Computed values

We ran r2SCAN on hexagonal Zr₃PdPtAuZn₃ in No. 174 and found that its absolute value of the nuclear quadrupole coupling constant of gold is 262 MHz and its highest-frequency Au NQR line is 131 MHz.